Simulation summary

- W in Im3̄m, #229, vacancy-mediated Na diffusion, substitutional on the W site, paired with V_W: DFT (r2SCAN) Bader charge on Na at the saddle point 0.72 e, Na magnetic moment at the saddle point 0.0 μB, transition-state relaxation volume -2.7 Å^3, minimum Na-W distance at the transition state 2.74 Å
- one Na atom on free-standing monolayer 1H-WS2 with one S vacancy in the upper face, where it lands from above: r2SCAN+rVV10 Na Bader charge 0.89 e, local magnetic moment on the Na atom from Hirshfeld partitioning 0.01 μB, total magnetisation 1 μB, minimum Na–W distance 3.29 Å
- an extra Na atom in amorphous Zr2Al2O7, charge +1, mean over cells: DFT (r2SCAN) (remark: a learned potential made the glass) Bader atomic charge of Na at the TS of the hop 0.84 e, M_tot (migration transition state) 0 μB, nearest-neighbor distance of Na at the transition state of migration 2.04 Å, host strain energy at the saddle point of the hop 2.07 eV
- Na_i in a-SiBCN:H (8% H), defect charge +1, ensemble average over cells: DFT (r2SCAN) (remark: the glass is a bond-switching model; the guest binds to a flaw of the glass in some cells) Na Bader charge, initial configuration of migration 0.89 e, N↑ − N↓ in the initial state of migration 0 μB, NN distance of Na (initial state, IS, of the migration path) 2.41 Å, host strain energy at the start of the migration path -0.24 eV
- lone Na adatom on a suspended 1H-MoS₂ sheet, one layer thick, with a 21.8° tilt boundary of pentagons and heptagons with Mo-Mo bonds, at its final position after adsorption: r2SCAN+rVV10 Na Bader charge 0.90 e, local magnetic moment on the Na atom from Hirshfeld partitioning 0.00 μB, total magnetisation 1 μB, minimum Na–S distance 2.83 Å, minimum Na–Mo distance 3.30 Å
- single Na interstitial in bond-switching amorphous SiO₂ of ordinary density, charge +1 e, most stable site in each amorphous cell, cell-averaged: DFT (r2SCAN) (remark: the glass is a bond-switching model) Na Bader charge 0.93 e, total magnetisation 0 μB
- Na_i in amorphous CaMgSi₂O₆, defect charge +1, ensemble average over cells: DFT (r2SCAN) (remark: a learned potential made the glass) Na Bader charge, initial configuration of migration 0.89 e, N↑ − N↓ in the initial state of migration 0 μB, NN distance of Na (initial state, IS, of the migration path) 2.24 Å, host strain energy at the start of the migration path 0.74 eV
- interstitial Na atom in organosilicate glass (SiCOH) with a single methyl group per Si, defect charge 0, ensemble average over cells: DFT (r2SCAN) (remark: the glass is a bond-switching model; charge or spin leaves the guest in some cells) Bader atomic charge of Na at the TS of the hop 0.51 e, M_tot (migration transition state) 1 μB, nearest-neighbor distance of Na at the transition state of migration 2.48 Å, host strain energy at the saddle point of the hop 0.25 eV